Simulation summary

formula; symmetry; case; theory; remark; DOS near E_F (about ±0.4 eV) [states/eV per atom]
Mg14CuBi; P-6m2; -; MN15-L; -; 0.345
AsNbTe; #12; Nb-site W, 1/10 substitution; PBEsol; -; 0.675
Ga4InN4Sb; #8; -; optPBE-vdW; doubtful; 0.127
AlCuGa; #129; neutral antisite Cu on the Al sublattice, supercell of 24 atoms; HSE03; -; 0.268
PtCuAl4; C2/m; neutral Pt-on-Al antisite (next to 1 Cu and 3 Pt), 36-atom cell; revTPSS; -; 0.355
Cu4Sc3Si4; #12; -; TM; -; 0.261
AlNbNi2; #194; Al-site Ga, 1/8 substitution; LDA; -; 0.580
Al4MoNbPt2; #25; -; HSE06; -; 0.463